Calculated properties

Calculations on Mo(PhEt)2 adsorbed on Mo(110) precovered with 9.1 NH per nm² (1.75 nm² cell, PhEt: ethylbenzene) with optB88-vdW//rev-vdW-DF2 (remark: the same calculation in rev-vdW-DF2 missed its lab check on clean surfaces; the program warned about an electronic state; it binds differently on the clean surface) yield a change in adsorption energy from the clean surface (positive if weaker) of 1.02 eV.

Calculations on NH2NH adsorbed on Ru(0001) precovered with 1.9 chd per nm² (1.59 nm² cell, chd: 1,3-cyclohexadiene) with optB88-vdW//rev-vdW-DF2 (remark: the same calculation in rev-vdW-DF2 missed its lab check on clean surfaces; the clean surface's cell may differ in width) yield a change in adsorption energy from the clean surface (positive if weaker) of 0.32 eV.

With r2SCAN+rVV10//rev-vdW-DF2, we obtain for CH3OH on Ir(111) in the presence of preadsorbed EtCp (1.9 ligands/nm²) (lateral cell area: 1.61 nm²) (remark: the same calculation in rev-vdW-DF2 missed its lab check on clean surfaces; the clean surface's cell may differ in width; it binds differently on the clean surface) a change in adsorption energy from the clean surface (positive if weaker) of 0.23 eV.

Calculations on adsorbed (CH3)3CNH2 on Rh(111) with preadsorbed NH at 7.9 per nm² (lateral cell area: 1.01 nm²) with r2SCAN+rVV10//rev-vdW-DF2 (remark: the same calculation in rev-vdW-DF2 missed its lab check on clean surfaces; the slab's lower magnetic state isn't used; it binds differently on the clean surface) yield a change in adsorption energy from the clean surface (positive if weaker) of 1.02 eV.

With RPBE//rev-vdW-DF2, we obtain for SiHCl3(ads) on (Co,Si)-terminated CoSi(100) with O preadsorbed at 7.7 nm⁻² (lateral cell area: 1.17 nm²) (remark: the same calculation in rev-vdW-DF2 missed its lab check on clean surfaces; the surface itself rearranges; the layer rearranges into a lower form than its reference; an adsorbed state may be short-lived; it may split as it lands; a pose with a barely broken bond is lower; the layer has a lower arrangement that the search missed; it binds differently on the clean surface) a change in adsorption energy from the clean surface (positive if weaker) of 0.14 eV.

With rev-vdW-DF2, we obtain for Ti(CH3CH(CH3)O)4 adsorbed on Si-terminated C54-TiSi2(111) precovered with 8.8 Si per nm² (lateral cell area: 1.82 nm²) (remark: this method missed its lab check on clean surfaces; the search may have missed a lower arrangement of the layer; it binds differently on the clean surface) a change in adsorption energy from the clean surface (positive if weaker) of 0.07 eV.

With optB88-vdW//rev-vdW-DF2, we obtain for Al(CH3)3 adsorbed on Al/Ni-terminated NiAl(110) precovered with 2.4 acac per nm² (1.64 nm² cell, acac: acetylacetonate) (remark: the same calculation in rev-vdW-DF2 missed its lab check on clean surfaces; the clean surface's cell may differ in width) a change in adsorption energy from the clean surface (positive if weaker) of 0.23 eV.